First-principles data

* 3C-SiC (space group F-43m), V on Si's site, charge +1, no free-carrier scattering, 1e20 defects/cm³, 300 K, relaxation-time approximation: r2SCAN + T-matrix and Boltzmann transport (remark: this method missed its lab check on dopants that give free carriers; the defect's scattering is probably a little low; may not be converged in the phonon mesh) phonon frequency at 50% cumulative lattice thermal conductivity 3.3 THz, MFP at the 50% point of the phonon thermal conductivity accumulation function 990 nm
* elemental rhodium (space group Fm-3m, No. 225), stretched equally in all directions within (110), thickness unconstrained: RPBE (remark: past the first instability in r2SCAN) average in-plane true stress at 10% biaxial strain 29.6 GPa, average in-plane true stress at 12% biaxial strain 31.3 GPa, average in-plane true stress at 14% biaxial strain 32.0 GPa, average in-plane true stress at 16% biaxial strain 31.7 GPa, average in-plane true stress at 18% biaxial strain 30.7 GPa
* hexafluorobutadiene adsorbed on a free monolayer of MoS2, with one top S in 16 missing, not dissociated, surface concentration 0.72E14 cm-2: r2SCAN+rVV10 adsorbate net charge from Bader analysis -0.04 e, vacuum energy level shift on adsorption 0.02 eV
* W(110) with adsorbed C2H5: RPBE//rev-vdW-DF2 (remark: the same calculation in rev-vdW-DF2 missed its lab check) reaction energy of formation from gaseous CH4 and gaseous H2 1.29 eV